At the DD-r2SCAN + one-dimensional multiphonon theory with HSE06 coupling level, a rhodium-for-gallium substitution in zinc-blende gallium(III) arsenide (spin-polarized, total moment 1 μB at charge state +1 and 2 μB at charge state 0) (remark: the spin is unsure; from an extrapolated curve; such values missed their lab check badly, and real capture can be far faster) shows a direct multiphonon capture cross-section at 300 K (hole capture at charge 0) of 1.1e-16 cm².